PBEsol run on HfCr4Al3 (P4/mmm) finished: average DOS within approximately ±0.2 eV of the Fermi level = 0.628 states/eV per atom, spin polarisation near the Fermi level = -23.59 %, Voigt–Reuss–Hill shear modulus = 87.56 GPa, Hill Young's modulus EH = 216.1 GPa, elastic stiffness coefficient c11 = 216.2 GPa, elastic stiffness coefficient c12 = 100.3 GPa